Calculated properties

Within r2SCAN+rVV10, (Be, Hf)-codoped GaN in the rocksalt structure (25% and 25% of cation sites, respectively) (stress-free, Ga24Be12Hf12N48 SQS supercell, one configuration) (remark: not checked against measurements) is found to have a cell length a of 4.333 Å.
zinc blende ZnO with S on 2.08% of the anion sites (stress-free, Zn48O47S cell) was studied in r²SCAN (remark: the same calculation in HSE06 missed its lab check), where its computed energy band gap (counting any defect levels) equals 1.1 eV.
Within HSE06 on r2SCAN+rVV10 geometries, a free-standing (001) film of 6 cation layers cut from tetragonal (P42/nmc) HfO2 (indexed on a 3.6 × 3.6 × 5.2 Å cell, with 2 NH3 taken up on each face per 25 Å² cell) (remark: not checked against measurements; the bare film is only metastable; it may have no barrier to the lower form; only metastable) is found to have a total-energy change on adsorption per NH3 added to the pristine slab (negative if stabilizing) of -0.535 eV.
a single N adatom on Mo(100) was studied in GGA-PBEsol (remark: not checked against measurements), where its energy of adsorption from the free atom (negative for stable adsorption) equals -8.198 eV.